First-principles data

Within r2SCAN+rVV10, CdSeO4 (space group Cmcm) is found to have a compression modulus of 55 GPa.